r²SCAN predicts that GeSi2 (I41/amd, no. 141) (-2% uniaxial deformation along [100]) has a lattice constant c of 16.60 Å, a calculated density of 3.457 g/cc, a ⟨dNN⟩ of 2.360 Å, a distance from silicon to the closest atom in its first coordination shell of 2.342 Å, a maximum first-shell Si–neighbour separation r_max of 2.395 Å and a mean transverse normal strain of 0.393 %.
optB88-vdW predicts that In2Te5 (I4/m) (-4.5% biaxial strain in the (001) plane, other dimensions held) has a calculated bandgap of 0.67 eV.
r²SCAN gives VRuAs (F-43m, no. 216) an enthalpy of formation of -0.47 eV per atom.
LDA gives CaTi2O4-type MgAl2O4 (-0.5% uniaxial deformation along [001]) a calculated bandgap of 5.24 eV.
GGA-PBEsol predicts that SnGe3 (P-4m2, no. 115) ((001)-plane biaxial strain: +1%) has a cell volume per atom of 25.9 Å3/atom.
r²SCAN predicts that Hf4IrAu (P4/mmm, no. 123) (+3% uniaxial deformation along [001]) has an electronic DOS in a window of about ±0.2 eV centered on the Fermi energy of 0.472 states/eV per atom and a uniaxial stress (+ tensile, − compressive) of 2.925 GPa.
RS-DDH gives HfSiO4 (I41/amd, no. 141) ((100)-plane biaxial strain: -1%) a calculated bandgap of 8.19 eV. As measured, unstrained HfSiO4 (amorphous) has a band gap of 6.0 eV.
LDA predicts that AlBNAs (Pmm2, no. 25) has a cell volume per atom of 11.8 Å3/atom.
GGA-PBEsol gives Sr2CaAu (P4mm, no. 99) a min. optical phonon freq. at Γ (imag. as negative) of 48.59 1/cm, a 300 K lattice-scattering resistivity in the basal plane of 21.39 μΩ cm, a c-axis electron-phonon resistivity at 300 K of 17.24 μΩ cm, an electron-phonon coupling constant λ of 0.195 and an electronic MFP λe (T = 300 K) of 11.04 nm.
r²SCAN gives Pd9InSb2 (P-3m1) (+4.5% shear strain between [0001] and [1-100]) (remark: without LO-TO splitting) an ω_max(Γ) of 202 1/cm.
GGA-PBEsol predicts that SrBi2O6 (P-31m, no. 162) has a bulk elastic modulus of 80 GPa.
LDA predicts that Au2AgGa (R-3m) has an electronic DOS in a window of about ±0.2 eV centered on the Fermi energy of 0.298 states/eV per atom and a mean carrier speed at the Fermi energy of 9.614 10⁵ m/s.
r²SCAN predicts that tetragonal VIr has a min. optical phonon freq. at Γ (imag. as negative) of 175.1 1/cm.
BEEF-vdW gives HgGeS (P3m1, no. 156) ((0001)-plane biaxial strain: +1.2%) a cell volume per atom of 30.5 Å3/atom.
GGA-PBEsol predicts that Cs2KPdCl5F (Cm, no. 8) (at the lattice parameters of Rb2KPdCl5F) (remark: without LO-TO splitting) has an ω_max(Γ) of 472 1/cm.
r2SCAN+D3(BJ) gives RbSbO2 (C2/c) an average electronic part of the relative permittivity of 3.480 and a directionally averaged long-wavelength refractive index of 1.865.
MACE-MPA-0 (machine-learned potential) predicts that Ti4CdAg (P4/mmm) has an enthalpy of formation of -0.07 eV per atom.
r²SCAN gives Zr4InGa (C2/m) a ⟨d⟩ from the Zr site to its 12 NNs of 3.141 Å.
r²SCAN gives Ga4P3As (P3m1, no. 156) ((11-20)-plane biaxial strain: +1%) an εs of 11.7.
PET-OMat-S (machine-learned potential) gives RuCu7 (Fm-3m, no. 225) a bulk elastic modulus of 154 GPa.
PET-MAD-S 1.6 (machine-learned potential) predicts that Cu2PbSe2Te (Imm2, no. 44) has a bulk elastic modulus of 53 GPa.
HSE gives YInCO (P63mc, no. 186) an elastic stiffness coefficient c13 of 82.32 GPa, an elastic stiffness coefficient c33 of 231.5 GPa, an elastic stiffness coefficient c44 of 61.89 GPa, a Poisson's ratio (Hill) of 0.264, an aggregate compressional wave velocity VP of 6.249 km s⁻¹ and a polycrystalline transverse sound velocity of 3.538 km s⁻¹.
PET-OMAD-S (machine-learned potential) gives Ga4Al2N3P3 (P3m1, no. 156) an enthalpy of formation of -0.48 eV per atom.
HSE12s gives TiMoSi4 (F222, no. 22) an electronic DOS in a window of about ±0.2 eV centered on the Fermi energy of 0.204 states/eV per atom.